Calculated properties

HfO$_2$:In (Pca2₁, 6.25% cation-site substitution, 1.56% of O sites vacant for charge balance), single-domain (111) epitaxial film at -2% in-plane biaxial strain, single Hf$_{30}$In$_2$O$_{63}$ SQS, 1 ∥ long axis, 3 ∥ polarization defined relative to the fluorite phase; r²SCAN (remark: not checked against measurements); elastic constant C11 416 GPa; elastic constant C22 419 GPa; elastic constant C33 419 GPa; elastic constant C23 146 GPa; elastic constant C13 135 GPa; elastic constant C12 172 GPa
(0001) surface of ruthenium covered with adsorbed ethylbenzene, 1.02 nm² cell, PhEt: ethylbenzene; r2SCAN+rVV10//rev-vdW-DF2 (remark: not checked against measurements; a forced packing, past saturation); mean adsorption energy per adsorbate (negative if bound) (3.9 per nm²) -0.86 eV